Calculated properties

crystal & space group & theory & average volume per atom [A^3/atom] \\
\hline
MgYCu$_4$ & No. 216 & MS-PBEl & 15 \\